Computed values

According to HSE06, the (010) surface of SnGe5 in P21/m (8.2 Å film, hydrogen-capped) has an electron affinity of 3.3 eV. According to MACE-MPA-0 (machine-learned potential), a BiInNi(110) slab in No. 216 (11.2 Å film) has a surface energy of 0.5 J/m2.